crystal & symmetry & functional & remark & result \\
\hline
CoNi5Pt6 & Cmmm & DFT (r2SCAN) & - & states at the Fermi level per eV per atom of its element (Co 3d) 1.38; states at the Fermi level per eV per atom of its element (Ni 3d) 1.13; states at the Fermi level per eV per atom of its element (Pt 5d) 0.44 \\
NaSr2IrO6 & P21/c & DFT (r2SCAN) & - & electron density of states mass 12 m_e; effective density of conduction states at 300 K 1e+21 per cm³; distance to the next conduction band of its spin 0.00 eV; hole mass 8.1 m_e; hole density of states mass 14 m_e; effective density of valence states at 300 K 1.2e+21 per cm³ \\
caesium tetrachlorocobaltate & Pnma, orthorhombic & r²SCAN+U+rVV10 & - & mean electron effective mass 28.00 m_e \\
TiTa2Ir3 & Cmmm & DFT (r2SCAN) & - & interband ε2 (0.5 eV) 77; interband ε2 (0.75 eV) 38; interband ε2 (1 eV) 20; interband ε2 (1.25 eV) 8.6; interband ε2 (1.5 eV) 11; interband ε2 (2 eV) 19 \\
CrInRb2Br6 & Fm-3m, cubic & hybrid DFT (HSE06) & - & theoretical least direct gap 0.67 eV \\
ZnPt3Pd & P21/m, monoclinic & DFT (r2SCAN) & - & interband ε2 (0.5 eV) 118; interband ε2 (0.75 eV) 73; interband ε2 (1 eV) 55; interband ε2 (1.25 eV) 43; interband ε2 (1.5 eV) 35; interband ε2 (2 eV) 22 \\
Ga2CuSr & Cmcm, orthorhombic & DFT (r2SCAN) & - & width of hyperbolic range 0.00 eV; mean interband ε2 from 800 to 2500 nm 23 \\
CuCo4Sc5 & P4/mmm, tetragonal & DFT (r2SCAN) & metallic, and in good metals electrons carry most of the heat & bulk over shear modulus 1.70; longitudinal sound speed 5.65 km/s; transverse sound speed 3.24 km/s; mean sound speed 3.60 km/s; Debye temperature 427 K; minimum lattice thermal conductivity 1.1 W/(m K) \\
cubic FeBaO3 & - & r²SCAN+U & - & wavelength (dip in reflectance) 560 nm; reflectance (dip in reflectance) 23 % \\
USbAs & P4/nmm & hybrid DFT (HSE06) & - & theoretical band gap 0.00 eV \\
TiNpRbO5 & C2/c, monoclinic & DFT (r2SCAN) & - & sizes of spin moments (with spin-orbit coupling, Np) 1.65 μB; net spin moment (with spin-orbit coupling) 1.89 μB per formula unit \\
GdHBrF & R-3m, rhombohedral & r²SCAN+rVV10 & - & energy above hull 38 meV/atom; cohesive energy 4.69 eV/atom; density 6.32 g/cm³ \\
Nb2GeB & P63/mmc, hexagonal & DFT (r2SCAN) & - & volume 14.9 Å³/atom \\
CuNiHf & Cmcm, orthorhombic & DFT (r2SCAN) & - & mean Bader basin volume (Hf) 13.8 Å³; mean Bader basin volume (Ni) 15.7 Å³; mean Bader basin volume (Cu) 13.6 Å³ \\
HfCuNaSe3 & Pnma, orthorhombic & DFT (r2SCAN) & - & electron mass (along b) 0.30 m_e; electron mass (along a) 2.3 m_e; electron mass (along c) 6.7 m_e \\
InNiTe2 & I-42d, tetragonal & r²SCAN+rVV10 & - & quadrupole coupling size (In) 36.0 MHz; highest NQR line (In) 6.01 MHz; field gradient Vzz (Te) -20.7 ×10²¹ V/m²; field gradient's asymmetry (Te) 0.45 \\